Simulation summary

| Compound | System | Method | Remark | Initial-state oxygen 1s core-electron binding energy minus its mean value in the film without defects [eV] | Initial-state oxygen 1s core-electron binding energy minus that of the same atom without the defect [eV] |
|---|---|---|---|---|---|
| amorphous InGaZnO4 of low density (5.24 g/cm³) | O atom (bonded to 2 In, 1 Ga and 1 Zn; 3.24 Å from the defect) at an O vacancy (charge 0; the missing O was bonded to 2 In and 1 Ga; nearest metals In at 1.7 Å, In at 1.8 Å, Ga at 2.2 Å, Ga at 2.9 Å and In at 3.4 Å) | DFT-r2SCAN | not checked against measurements; a learned potential made the glass; with the core hole its sign may differ | -0.64 | -0.39 |